Calculations on a (110)-oriented surface of HfFeAl (Cmcm, No. 63) with r²SCAN yield a surface energy of 2.26 J/m².
With r²SCAN, we obtain for a (30-1)-oriented surface of Mg2HgZn2Se5 (C2, No. 5) a surface energy of 0.42 J/m².
With r²SCAN, we obtain for a (10-10)-oriented surface of SrGa(BO3)F2 (P-62c, No. 190) a surface energy of 0.90 J/m².
Calculations on a (310)-oriented surface of V5C2 (C2/c, No. 15) with r²SCAN yield a surface energy of 2.93 J/m².
With r²SCAN, we obtain for a (01-12)-oriented surface of Cs2LiGa3F12 (R-3m, No. 166) a surface energy of 0.46 J/m².
With r²SCAN, we obtain for the (21-30) surface of Zr5CuBi3 (P63/mcm) a surface energy of 1.18 J/m².
With r²SCAN, we obtain for the (101) surface of chalcopyrite NaPN2 (I-42d) (remark: may be polar) a surface energy of 1.99 J/m².
Calculations on the (11-22) surface of Zr5Si3N (P63/mcm) with r²SCAN yield a surface energy of 1.89 J/m².
With r²SCAN, we obtain for the (11-21) surface of SrCrReO6 (P312) a surface energy of 0.88 J/m².
Calculations on a (103)-oriented surface of MgNi2F6 (P4_2/mnm, No. 136) with r²SCAN+U yield a surface energy of 0.88 J/m².
With r²SCAN, we obtain for a (111)-oriented surface of cubic HfO2 a surface energy of 1.10 J/m².
With r²SCAN, we obtain for a (-111)-oriented surface of Ca3Al3N5 (P-1, No. 2) a surface energy of 1.43 J/m².